Calculations on a tellurium substitutional on iodine (TeI) (site 3 of 6) in 6H-lead iodide (site fraction 1/24) with r2SCAN+rVV10 yield an a-axis lattice constant of 4.533 Å, a lattice constant c of 21.23 Å, an average bond length at the dopant site (3 nearest neighbors) of 3.110 Å and a relative change in volume per atom of -1.022 %.
Calculations on Na substituting for Zr in Hf3ZrC4 (space group Pmmm) (1 in 4) with r²SCAN yield an a-axis lattice constant of 3.297 Å, a unit-cell parameter b of 4.663 Å, a lattice constant c of 6.603 Å, an average bond length at the dopant site (6 nearest neighbors) of 2.439 Å and a relative change in volume per atom of 0.434 %.
As measured, W (Im-3m) has a = 3.163 Å (bcc). Calculations on bcc tungsten with GGA-PBE yield an a-axis lattice constant of 3.185 Å.
With GGA-PBE, we obtain for ordered Ge$_{0.375}$Si$_{0.625}$ (space group Cm, #8) an a-axis lattice constant of 9.614 Å, a unit-cell parameter b of 3.931 Å, a lattice constant c of 9.667 Å, a mass density of 3.258 g cm⁻³, a mean nearest-neighbour distance of 2.396 Å and a conventional unit cell angle β of 90.01 deg.
With r²SCAN, we obtain for ScGaO$_{3}$ (space group Pnma, #62) an a-axis lattice constant of 5.354 Å, a unit-cell parameter b of 7.488 Å, a lattice constant c of 5.030 Å, a mass density of 5.358 g cm⁻³, a mean nearest-neighbour distance of 1.987 Å and a shortest interatomic distance d$_{min}$ of 1.950 Å.
With PBE+D3(BJ), we obtain for a bismuth substitutional on tellurium (BiTe) (site 4 of 4) in WSeTe (space group P3m1, #156) (doped with 8.33% bismuth) an a-axis lattice constant of 3.380 Å, a lattice constant c of 26.48 Å, an average bond length at the dopant site (3 nearest neighbors) of 2.871 Å and a relative change in volume per atom of -0.101 %.
Calculations on Si substituting for Sb in paraelectric SbSI (space group Pnma) (1 in 8) with r2SCAN+D3(BJ) yield an a-axis lattice constant of 8.660 Å, a unit-cell parameter b of 4.059 Å, a lattice constant c of 10.29 Å, an average bond length at the dopant site (3 nearest neighbors) of 2.186 Å and a relative change in volume per atom of 0.063 %.
With GGA-PBEsol, we obtain for a tantalum substitutional on niobium (TaNb) in NbSF$_{2}$ (space group P4/mmm, #123) (doped with 25% tantalum) an a-axis lattice constant of 4.056 Å, a lattice constant c of 4.672 Å, an average bond length at the dopant site (4 nearest neighbors) of 2.004 Å and a relative change in volume per atom of 0.075 %.
With GGA-PBEsol, we obtain for an antimony substitutional on germanium (SbGe) in ordered Si$_{0.5}$Ge$_{0.5}$ (space group R-3m, #166) (site fraction 1/14) an a-axis lattice constant of 3.945 Å, a lattice constant c of 19.36 Å, an average bond length at the dopant site (4 nearest neighbors) of 2.600 Å and a relative change in volume per atom of 1.394 %.
With rev-vdW-DF2, we obtain for GeBiSbTe4 (space group R3m) an a-axis lattice constant of 4.314 Å, a lattice constant c of 41.47 Å, a mass density of 6.810 g cm⁻³, a mean nearest-neighbour distance of 3.010 Å and an average interlayer distance d of 13.82 Å.
With GGA-PBE, we obtain for Au substituting for Zn (site 1 of 2) in MgCdZn2O4 (space group Pm) (1 in 8) an a-axis lattice constant of 5.320 Å, a unit-cell parameter b of 3.401 Å, a lattice constant c of 6.014 Å, an average bond length at the dopant site (4 nearest neighbors) of 2.335 Å and a relative change in volume per atom of 1.576 %.
Calculations on In substituting for Sn (site 2 of 6) in Sn3Ge5 (space group P3m1) (5.56% In) with GGA-PBE yield an a-axis lattice constant of 4.299 Å, a lattice constant c of 28.32 Å, an average bond length at the dopant site (4 nearest neighbors) of 2.641 Å and a relative change in volume per atom of -0.181 %.
Calculations on Ni$_{4}$Mn$_{3}$Al (space group Im-3m, #229) with GGA-PBEsol yield an a-axis lattice constant of 5.732 Å.
With GGA-PBE, we obtain for zinc metastannate (space group C2/m, #12) an a-axis lattice constant of 13.04 Å, a unit-cell parameter b of 3.276 Å, a lattice constant c of 6.174 Å, a mass density of 6.026 g cm⁻³, a mean nearest-neighbour distance of 1.988 Å and a conventional unit cell angle β of 104.2 deg.
With GGA-PBEsol, we obtain for an yttrium substitutional on lanthanum (YLa) (12-fold site) in orthorhombic lanthanum dititanate (space group Cmc2$_{1}$, #36) (site fraction 1/8) an a-axis lattice constant of 3.856 Å, a unit-cell parameter b of 25.42 Å, a lattice constant c of 5.528 Å, an average bond length at the dopant site (12 nearest neighbors) of 2.670 Å and a relative change in volume per atom of -0.942 %.
Calculations on an isolated sheet of SnCr$_{2}$SiSe$_{6}$ with GGA-PBE yield an a-axis lattice constant of 6.425 Å, a unit-cell parameter b of 11.14 Å, a mean nearest-neighbour distance of 2.453 Å, a thickness between the outermost atoms of 3.256 Å and a Sn–neighbour distance averaged over the 4 closest atoms of 2.577 Å.